zinc-blende SiGe [F-43m], vacancy of Ge next to a vacancy of Si, an ordered alloy, charge -1, spin 1/2, about C1 symmetry, nucleus: Si with 3 Ge at 2.47 to 2.61 Å and 2 Si at 2.78 to 2.82 Å, 4.41 Å from the atom with the most spin by PBEsol on HSE06 geometries (remark: the ground state is unsure; sensitive to the k-mesh; rough, as it's sensitive to the k-mesh; the isotropic part lacks core polarization) => Si-29 contact hyperfine constant -182 MHz, ²⁹Si anisotropic HFCC A_aniso (A∥ = A_iso + 2A_aniso) 1.08 MHz
solid In2(C4H10N2O2)(iPr)4 (C4H10N2O2 has SMILES CN([O-])CCN(C)[O-]), molecular crystal, space group P-1, 2 formula units per primitive cell, hypothetical packing copied from the Ga analogue by r2SCAN-D4//rev-vdW-DF2 (remark: the same calculation in rev-vdW-DF2 missed its lab check on differences between like compounds; the real compound may be bridged, and far less volatile) => sublimation energy at 0 K without ZPE 121.2 kJ/mol, approximate solid-to-gas enthalpy change at 298 K (static energy change − 2RT) 116.3 kJ/mol, static sublimation energy (D4 dispersion term only) 78.6 kJ/mol
InGaZnO4 [P2/m], interstitial F, Ga and Zn ordered in rows, charge +2, spin 3/2, about Cs symmetry, nucleus: In with 6 O at 2.14 to 2.25 Å, 6.61 Å from the atom with the most spin, mean of 2 alike by DD-PBE0 on HSE06 geometries => site spin magnetisation (Voronoi-cell integration) -0.001 electrons
dissociative electron attachment to gas-phase Si2H5(NiPr2) forming Si2H5⁻ and NiPr2, parent molecule: (diisopropylamino)disilane by ωB97M-V//ωB97X-D3(BJ) (remark: not checked against measurements) => thermodynamic threshold energy at 0 K 1.79 eV
bulk CaF2 [Fm-3m], etch reaction CaF2(s) + Hhfac(g) → CaF(hfac)(g) + HF(g) by r2SCAN+rVV10 => overall reaction energy per removed atom 3.77 eV
gaseous GaMe2(OPh), name: dimethyl(phenoxo)gallium by ωB97M-V without VV10//ωB97X-D3(BJ) (remark: not checked against measurements) => mean static electronic polarizability ⟨α⟩ 18.9 Å3
non-polar orthorhombic (Pbcn) HfO2 with Sc on 6.25% of the cation sites, compensating vacancies on 1.56% of the O sites and uncompensated vacancies on 1.56% of the O sites, stress-free, one quasi-random Hf30Sc2O62 cell by r2SCAN+rVV10 => average volume per cation 36.23 Å3
the reaction Ir(MeCp)(chd)* + O* → Ir(cyclo[C(CH2)CHCHCHCH])(chd)* + OH* on Ir(111) precovered with 7.4 O per nm², 1.61 nm² cell, chd: 1,3-cyclohexadiene by optB88-vdW//rev-vdW-DF2 (remark: the same calculation in rev-vdW-DF2 missed its lab check on clean surfaces' barriers; the clean surface's cell may differ in width) => change in transition-state energy from the clean surface, with both energies relative to the gas 0.73 eV